Task: estimate the PBEsol result for NaCaLuH6 (P-6) (remark: without LO-TO splitting).
Answer: ω_max(Γ) 1214 1/cm

Task: estimate the SevenNet-l3i5 (machine-learned potential) result for LaTiRh2Zn (I-4m2) (remark: without LO-TO splitting).
Answer: ω_max(Γ) 223 1/cm

Q: What does r2SCAN give for SnGe6Si (P3m1, #156) (1.5 GPa) (remark: without LO-TO splitting)?
A: The ω_max(Γ) is 377 1/cm.

Task: estimate the PBEsol result for CaMn2P2 (P-3m1) (+0.75% uniaxial strain along [0001]) (remark: without LO-TO splitting).
Answer: ω_max(Γ) 406 1/cm

Task: estimate the r2SCAN result for MnCo2Pt (P4/mmm, #123) (remark: without LO-TO splitting).
Answer: ω_max(Γ) 270 1/cm

Task: estimate the PBEsol result for Li4HfS4 (I-42m, #121) (remark: without LO-TO splitting).
Answer: ω_max(Γ) 449 1/cm

Q: What does r2SCAN give for Ag2HgGeTe4 (I-4) (-1.5% biaxial strain in the (001) plane) (remark: without LO-TO splitting)?
A: The ω_max(Γ) is 212 1/cm.

Q: What does r2SCAN give for Au2ZnGeTe4 (I-42m, #121) (remark: without LO-TO splitting)?
A: The ω_max(Γ) is 209 1/cm.